| compound | case | functional | remark | result |
|---|---|---|---|---|
| bond scission in SiBrI3* yielding SiI3* + Br* on Si-terminated TiSi(210) (axes chosen so that b < c < a) | - | RPBE//rev-vdW-DF2 | not checked against measurements; an adsorbate has partly split | Δ_rE for separately adsorbed species -0.53 eV |
| the reaction AlF3* → AlF2* + F* on Al-terminated γ-TiAl(110) | - | optB88-vdW//rev-vdW-DF2 | this method puts whole depositions too far uphill | Δ_rE for separately adsorbed species 0.52 eV |
| bare Cu(111) surface | reaction [C4H9S]* + Hf(NEtMe)4 → NEtMe* + [C4H9S]Hf(NEtMe)3* (Hf(NEtMe)4 = tetrakis(ethylmethylamido)hafnium) at a full inhibitor layer of butanethiol (bound by BuSH → C4H9S* + ½ H2; 6.1 per nm²), cell footprint 1.48 nm² | rev-vdW-DF2//r2SCAN+rVV10 | not checked against measurements; a product has no bond to the surface, and might desorb; a surface atom is drawn up, over an unknown barrier | ΔE, separated reactants → adsorbed products 1.56 eV |
| amorphous WO3 with 4.1 OH per nm² (a model of tungsten's native oxide) | reaction O-H* + HfCl4 → O-HfCl3* + HCl at a full inhibitor layer of (dimethylamino)trimethylsilane (bound by SiMe3(NMe2) + H* → SiC3H9* + C2H7N; 2.7 per nm²), 1.46 nm² cell | optB88-vdW//r2SCAN+rVV10 | not checked against measurements; one patch of a glass that a learned potential made | reaction energy between isolated reactants and isolated products 1.12 eV |
| fluorinated silicate glass (SiOF) containing 7 at.% F (Si36F8O68 cell) | reaction Si-F + HBr → Si-Br + HF of one molecule with one Si-F bond, minimum over the sampled bonds of this type | rev-vdW-DF2 on r2SCAN+rVV10 geometries | the same calculation in r2SCAN+rVV10 missed its lab check on reaction energies; the glass is a bond-switching model | reaction energy (relative to the gas-phase molecule and pristine glass, by-product in the gas phase, negative if exothermic) 0.39 eV |
| amorphous Si3N4 with 4.3 NH2 and 4.3 NH per 100 Å² of surface | reaction [C6H4S]H* + RuO4 → [C6H4S]ORuO2(OH)* at a full inhibitor layer of benzenethiol (bound by PhSH + NH2* → C6H5S* + NH3; 3.4 per nm²), less one molecule per cell,, cell footprint 1.16 nm² | HSE06-D3(BJ)//r2SCAN+rVV10 | not checked against measurements; its edge-sharing tetrahedra may be unusually reactive; one patch of a glass that a learned potential made; the slab has a lower form | ΔE, separated reactants → adsorbed products -2.29 eV |
| the reaction Mo(Cp)* → Mo(cyclo[CCHCHCHCH])* + H* on Si-terminated Mo3Si(110) | - | optB88-vdW//rev-vdW-DF2 | this method puts whole depositions too far uphill | Δ_rE for separately adsorbed species 0.63 eV |
| reaction (Cp)* → CHCHCHCHCH* on Si-terminated C49-TiSi2(021) (axes a < c < b) | - | rev-vdW-DF2 | not checked against measurements | Δ_rE for separately adsorbed species -0.21 eV |
| surface reaction (CH3)3CNH2(ads) → CH3C(CH2)(CH3)NH2(ads) + H(ads) on the Mo/N-terminated (001) plane of β-Mo2N | - | RPBE//rev-vdW-DF2 | not checked against measurements | Δ_rE for separately adsorbed species 0.09 eV |
| amorphous SiO2 with 4.1 OH per nm² | reaction O-[C4H12NSi]* + RuCp2 → O-Ru(C5H5)* + [C4H12NSi]C5H5 (RuCp2 = bis(cyclopentadienyl)ruthenium) at a full inhibitor layer of bis(dimethylamino)dimethylsilane (bound by SiMe2(NMe2)2 + H* → SiC4H12N* + C2H7N; 2.1 per nm²), less one molecule per cell,, 1.45 nm² cell | optB88-vdW//r2SCAN+rVV10 | not checked against measurements; one patch of a glass that a learned potential made; the reference layer relaxed to a lower form; the slab has a lower form | ΔE, separated reactants → adsorbed products 1.99 eV; reaction energy between isolated reactants and isolated products 3.46 eV |
| the reaction CH3C(C)C(CH2)CH2* → CH3C(C)C(CH)CH2* + H* on Ru(10-15) | - | rev-vdW-DF2 | not checked against measurements | Δ_rE for separately adsorbed species 0.21 eV |
| CH3CCHC(CH)O* + O* -> CH3CCHC(C)O* + OH* on Mo (321) | - | optB88-vdW//rev-vdW-DF2 | not checked against measurements | Δ_rE for separately adsorbed species 0.10 eV |
| elementary step TiH(NH)* → Ti(NH)* + H* at the N/Ti-terminated (100) surface of TiN | - | rev-vdW-DF2 | this method puts whole depositions too far uphill | Δ_rE for separately adsorbed species 1.18 eV |
| the reaction SiH4* + Cl* → SiH3* + HCl* on Si-terminated ZrSi2(021) (axes c < a < b) | - | RPBE//rev-vdW-DF2 | not checked against measurements | Δ_rE for separately adsorbed species 0.62 eV |
| reaction AlH(hfac)* → AlH* + hfac* on Al-terminated θ-CuAl2(001) | hfac: hexafluoroacetylacetonate | rev-vdW-DF2 | this method puts whole depositions too far uphill; the surface itself rearranges | Δ_rE for separately adsorbed species 0.04 eV |
| H atom transfer from adsorbed CH3C to the Si-terminated (112) surface of tetragonal MoSi2, leaving CH2C* | - | RPBE//rev-vdW-DF2 | not checked against measurements; the surface itself rearranges | Δ_rE for separately adsorbed species 0.24 eV |
| mono-H-terminated Si(100)-(2×1) (one H bonded to each dimer atom) | etch step (*Si)SiCl3 → *SiCl + SiCl2(g) (SiCl2 leaving; once the site has reacted with 2 HCl), simulation cell with a 1.18 nm² cross-section parallel to the surface | r2SCAN+rVV10 | not checked against measurements | reaction energy with the products still adsorbed 1.54 eV |
| cyclo[CH2CH2CH2CH2CH2CH2]* + * → cyclo[CH2CH2CH2CH2CH2CH]* + H* over Rh(211) | - | rev-vdW-DF2 | not checked against measurements | Δ_rE for separately adsorbed species -0.18 eV |
| amorphous AlN | reaction Al-N + H2 → Al-H + H-N of one molecule with one Al-N bond, at one 1.79 Å bond picked for a low product, with the attacked Al bonded to 4 N, and the leaving N to 3 Al at angles of 107° and 136° to the bond | rev-vdW-DF2 on r2SCAN+rVV10 geometries | the same calculation in r2SCAN+rVV10 missed its lab check on reaction energies; a learned potential made the glass; other bonds change too; the search is unsure in glasses with a metal; the attacked bond doesn't fully break | energy of reaction from the separated gas molecule and glass, negative when energetically favored -0.77 eV |
| (0001)-oriented α-Al2O3 with a hydroxylated surface, 15.3 bridge-bonded OH per nm² | reaction O-AlMe(OiPr)* + O3 → O-Al(OiPr)(OOOMe)* (oxidant's insertion; following O-H* + AlMe2(OiPr) → O-AlMe(OiPr)* + CH4; the grafted Al is bonded to one O and one OH of the surface), cell cross-section 1.37 nm² parallel to the surface | RPBE//r2SCAN+rVV10 | not checked against measurements | energy change on going from the separated reactants to the product -2.40 eV; ΔE_rxn from the separated reactants to the product, at the most favourable site found -2.68 eV |
| the reaction Ru(chd)* → Ru(cyclo[CH2CHCHCHCHCH])* + H* on Al-terminated RuAl(100) | chd: 1,3-cyclohexadiene | rev-vdW-DF2 | this method puts whole depositions too far uphill | Δ_rE for separately adsorbed species 0.25 eV |
| bare W(110) surface | reaction [C4H7O]* + Mo(CO)6 → [C4H7O]Mo(CO)5* + CO at a full inhibitor layer of butanal (bound by butanal → C4H7O* + ½ H2; 4.0 per nm²), cell footprint 1.48 nm² | r2SCAN+rVV10 | not checked against measurements | ΔE, separated reactants → adsorbed products 1.35 eV |
| clean Si(001)-2×1 terminated by a monolayer of Ge | reaction Pb (adatom) + Ge (top layer) → Pb (top layer) + Ge (adatom) (an adatom's exchange into the top layer), cell cross-section 2.36 nm² parallel to the surface | HSE06-D3(BJ)//r2SCAN+rVV10 | not checked against measurements | net energy change on reaction, ΔE 0.76 eV; reaction energy to the product, at the best site found 0.35 eV |
| H-covered 2×2 Al0.25Ga0.75N(0001) with adsorbed N adatoms | reaction Mg(C5H5)2(g) + H* → MgC5H5* + C5H6(g) (exchange with a surface group; the molecule's C atom bonds to the surface group's H atom, and the rest of the molecule stays on the surface) at a surface N adatom, cell cross-section 1.04 nm² parallel to the surface | RPBE//r2SCAN+rVV10 | not checked against measurements; one random arrangement of the alloy | energy of the separated products relative to the separated reactants 0.67 eV; energy of the adsorbed products relative to the separated reactants, before desorption 1.20 eV; energy required to desorb the gaseous product -0.53 eV |